compound  system  method  remark  result
Sr-substituted polar orthorhombic HfO<sub>2</sub> with Sr on 6.25% of cation sites and 3.12% of the O sites vacant to compensate it  (111) thin film under -2% epitaxial strain, equal biaxial, one Hf<sub>30</sub>Sr<sub>2</sub>O<sub>62</sub> SQS supercell, single-domain, Cartesian 1 along the longest lattice vector of the polar cell, 3 along +P with fluorite as the zero of polarization  DFT-LDA  not checked against measurements  elastic constant C<sub>11</sub> 408 GPa; elastic constant C<sub>22</sub> 380 GPa; elastic constant C<sub>33</sub> 373 GPa; elastic constant C<sub>23</sub> 133 GPa; elastic constant C<sub>13</sub> 148 GPa; elastic constant C<sub>12</sub> 176 GPa
Pca2₁ Hf<sub>0.5</sub>Zr<sub>0.5</sub>O<sub>2</sub> with 6.25% Sn on the cation sites  (111) thin film under 0% epitaxial strain, equal biaxial, one Hf<sub>15</sub>Zr<sub>15</sub>Sn<sub>2</sub>O<sub>64</sub> SQS supercell, single-domain, Cartesian 1 along the longest lattice vector of the polar cell, 3 along +P with fluorite as the zero of polarization  GGA-PBEsol  not checked against measurements  elastic constant C<sub>11</sub> 347 GPa; elastic constant C<sub>22</sub> 380 GPa; elastic constant C<sub>33</sub> 368 GPa; elastic constant C<sub>23</sub> 123 GPa; elastic constant C<sub>13</sub> 99 GPa; elastic constant C<sub>12</sub> 137 GPa
Gd-substituted polar orthorhombic ZrO<sub>2</sub> with Gd on 6.25% of cation sites and 1.56% of the O sites vacant to compensate it  (001) thin film under 0% epitaxial strain, equal biaxial, one Zr<sub>30</sub>Gd<sub>2</sub>O<sub>63</sub> SQS supercell, single-domain, Cartesian 1 along the longest lattice vector of the polar cell, 3 along +P with fluorite as the zero of polarization  GGA-PBEsol  not checked against measurements  elastic constant C<sub>11</sub> 344 GPa; elastic constant C<sub>22</sub> 366 GPa; elastic constant C<sub>33</sub> 369 GPa; elastic constant C<sub>23</sub> 131 GPa; elastic constant C<sub>13</sub> 118 GPa; elastic constant C<sub>12</sub> 145 GPa
wurtzite AlN with As on 4.17% of the anion sites  stress-free, Al48N46As2 cell, single domain  DFT-LDA  not checked against measurements  elastic constant C<sub>11</sub> 371 GPa; elastic constant C<sub>12</sub> 140 GPa; elastic constant C<sub>13</sub> 104 GPa; elastic constant C<sub>33</sub> 364 GPa; elastic constant C<sub>44</sub> 107 GPa
polar orthorhombic (Pca21) ZrO2 with Y on 12.5% of the cation sites and compensating vacancies on 3.12% of the O sites, with the dopants clustered on neighbouring sites  stress-free, Zr28Y4O62 cell, single domain, axis 1 the long one and 3 along the polarization as counted from fluorite  HSE  not checked against measurements; the polar phase is strongly distorted  elastic constant C<sub>11</sub> 316 GPa; elastic constant C<sub>22</sub> 399 GPa; elastic constant C<sub>33</sub> 397 GPa; elastic constant C<sub>23</sub> 135 GPa; elastic constant C<sub>13</sub> 99 GPa; elastic constant C<sub>12</sub> 125 GPa
wurtzite AlN with La on 8.33% of the cation sites, with the dopants filling adjacent basal planes in turn  stress-free, Al44La4N48 cell, single domain  r²SCAN  not checked against measurements  elastic constant C<sub>11</sub> 337 GPa; elastic constant C<sub>12</sub> 127 GPa; elastic constant C<sub>13</sub> 106 GPa; elastic constant C<sub>33</sub> 324 GPa; elastic constant C<sub>44</sub> 86 GPa
wurtzite-type AlN  coherently strained (0001) film, -2% biaxial, one polarization domain  r²SCAN+rVV10  not checked against measurements  elastic constant C<sub>11</sub> 448 GPa; elastic constant C<sub>12</sub> 172 GPa; elastic constant C<sub>13</sub> 110 GPa; elastic constant C<sub>33</sub> 444 GPa; elastic constant C<sub>44</sub> 114 GPa
Pca2₁ ZrO<sub>2</sub> with 6.25% Ge on the cation sites  (111) thin film under +2% epitaxial strain, equal biaxial, one Zr<sub>30</sub>Ge<sub>2</sub>O<sub>64</sub> SQS supercell, single-domain, Cartesian 1 along the longest lattice vector of the polar cell, 3 along +P with fluorite as the zero of polarization  GGA-PBEsol  not checked against measurements  elastic constant C<sub>11</sub> 237 GPa; elastic constant C<sub>22</sub> 342 GPa; elastic constant C<sub>33</sub> 353 GPa; elastic constant C<sub>23</sub> 118 GPa; elastic constant C<sub>13</sub> 69 GPa; elastic constant C<sub>12</sub> 89 GPa